bare (0001)-oriented ruthenium surface, S atom (in OS; bonded to O, and to 2 Ru of the surface) of reacted SOCl2 (split into OS (on Ru) and 2 × Cl (on Ru)), areal coverage of 0.99 per square nanometer | PBEsol ΔSCF on r²SCAN+rVV10 geometries (remark: not checked against measurements; other products may be lower) | core-level S 2p3/2 binding-energy shift (relative to S bonded to O and 2 Cl in gaseous SOCl2, after adding the adsorbate-free surface's work function): -6.08 eV
α-cristobalite SiO$_2$(101) slab with single (Q3) silanols at a coverage of 4.9 nm⁻², S atom (bonded to O and Si of the surface) of adsorbed atomic S, areal coverage of 0.61 per square nanometer | r²SCAN ΔSCF on r²SCAN+rVV10 geometries (remark: not checked against measurements; at best metastable, as a reacted form is lower; a bond of the surface opens) | core-level S 2p3/2 binding-energy shift (relative to S bonded to 2 H in gaseous H2S): -0.67 eV | initial-state part of the S 2p3/2 shift (relative to S bonded to 2 H in gaseous H2S): 1.02 eV | final-state (screening) part of the S 2p3/2 shift (relative to S bonded to 2 H in gaseous H2S): -1.69 eV
hydroxylated α-Al$_2$O$_3$(0001) surface with 15.3 bridging OH groups per nm², S atom (bonded to O of the surface; accepting 2 H bonds from O) of adsorbed atomic S, areal coverage of 0.73 per square nanometer | PBEsol ΔSCF on r²SCAN+rVV10 geometries (remark: not checked against measurements; less sure, as electrons probably drifted into a level that the hole pulls down) | core-level S 2p3/2 binding-energy shift (relative to S bonded to 2 H in gaseous H2S): -3.93 eV
surface-hydroxylated m-HfO$_2$($\bar{1}$11) (2.3 OH_t and 2.3 OH_br per nm²), S atom (in C2H5S; bonded to C, and to 2 Hf of the surface) of the adsorbed product of the step OH* + EtSH → SEt* + H2O, areal coverage of 0.76 per square nanometer | r²SCAN ΔSCF on r²SCAN+rVV10 geometries (remark: not checked against measurements; the product may have lower forms) | core-level S 2p3/2 binding-energy shift (relative to S bonded to H and C in gaseous EtSH): -2.61 eV | initial-state part of the S 2p3/2 shift (relative to S bonded to H and C in gaseous EtSH): -0.38 eV | final-state (screening) part of the S 2p3/2 shift (relative to S bonded to H and C in gaseous EtSH): -2.23 eV
(111) facet of In$_2$O$_3$ in the bixbyite structure, hydroxylated to 3.4 bridging OH per nm², S atom (in C2H5S; bonded to C, and to 2 In of the surface) of the adsorbed product of the step OH* + EtSH → SEt* + H2O, areal coverage of 0.56 per square nanometer | PBEsol ΔSCF on r²SCAN+rVV10 geometries (remark: not checked against measurements; the product may have lower forms) | core-level S 2p3/2 binding-energy shift (relative to S bonded to H and C in gaseous EtSH): -2.96 eV
bare (110)-oriented molybdenum surface, S atom (bonded to H and C, and to 2 Mo of the surface) of intact adsorbed EtSH, areal coverage of 0.89 per square nanometer | PBEsol ΔSCF on r²SCAN+rVV10 geometries (remark: not checked against measurements; at best metastable, as a reacted form is lower) | core-level S 2p3/2 binding-energy shift (relative to S bonded to H and C in gaseous EtSH, after adding the adsorbate-free surface's work function): -0.48 eV
pristine TiN (100) facet, S atom (bonded to H and C, and to Ti of the surface) of intact adsorbed PhSH, areal coverage of 0.86 per square nanometer | r²SCAN ΔSCF on r²SCAN+rVV10 geometries (remark: not checked against measurements) | core-level S 2p3/2 binding-energy shift (relative to S bonded to H and C in gaseous PhSH, after adding the adsorbate-free surface's work function): -2.16 eV | initial-state part of the S 2p3/2 shift (relative to S bonded to H and C in gaseous PhSH, after adding the adsorbate-free surface's work function): 0.80 eV | final-state (screening) part of the S 2p3/2 shift (relative to S bonded to H and C in gaseous PhSH, after adding the adsorbate-free surface's work function): -2.96 eV
($\bar{1}$11)-oriented monoclinic ZrO$_2$ after surface hydroxylation (4.5 × 10¹⁴ OH/cm² in bridging sites), S atom (in C2H5S; bonded to C, and to 2 Zr of the surface) of the adsorbed product of the step OH* + EtSH → SEt* + H2O, areal coverage of 0.75 per square nanometer | HSE06 ΔSCF on r²SCAN+rVV10 geometries (remark: not checked against measurements; the product may have lower forms) | core-level S 2p3/2 binding-energy shift (relative to S bonded to H and C in gaseous EtSH): -3.12 eV
pristine RuAl (110) facet, S atom (bonded to H and C, and to 2 Ru of the surface) of intact adsorbed MeSH, areal coverage of 1.00 per square nanometer | r²SCAN ΔSCF on r²SCAN+rVV10 geometries (remark: not checked against measurements; at best metastable, as a reacted form is lower) | core-level S 2p3/2 binding-energy shift (relative to S bonded to H and C in gaseous MeSH, after adding the adsorbate-free surface's work function): -0.48 eV | initial-state part of the S 2p3/2 shift (relative to S bonded to H and C in gaseous MeSH, after adding the adsorbate-free surface's work function): 3.07 eV | final-state (screening) part of the S 2p3/2 shift (relative to S bonded to H and C in gaseous MeSH, after adding the adsorbate-free surface's work function): -3.55 eV
(111)-oriented CoSi$_2$ with a bare surface ending in the atomic planes Si, Co, Si, S atom (in SH; bonded to H, and to Si and Co of the surface) of reacted H2S (split into SH (on Co and Si) and H (on Co)), areal coverage of 0.91 per square nanometer | PBEsol ΔSCF on r²SCAN+rVV10 geometries (remark: not checked against measurements; other products may be lower) | core-level S 2p3/2 binding-energy shift (relative to S bonded to 2 H in gaseous H2S, after adding the adsorbate-free surface's work function): -2.37 eV
bare (111)-oriented iridium surface, S atom (bonded to H and C, and to Ir of the surface) of intact adsorbed BuSH, areal coverage of 0.98 per square nanometer | PBEsol ΔSCF on r²SCAN+rVV10 geometries (remark: not checked against measurements) | core-level S 2p3/2 binding-energy shift (relative to S bonded to H and C in gaseous BuSH, after adding the adsorbate-free surface's work function): 0.11 eV
a-Si$_3$N$_4$ surface at coverages of 4.3 nm⁻² for NH$_2$ and 4.3 nm⁻² for NH, S atom (in CH3O3S; bonded to 3 O and C) of reacted MeSO3H (split into CH3O3S (on Si) and H (on N)), areal coverage of 0.86 per square nanometer | PBEsol ΔSCF on r²SCAN+rVV10 geometries (remark: not checked against measurements; one small patch, and a learned potential made the glass; the surface is metastable, as it has a lower form; other products may be lower) | core-level S 2p3/2 binding-energy shift (relative to S bonded to 3 O and C in gaseous MeSO3H): -1.72 eV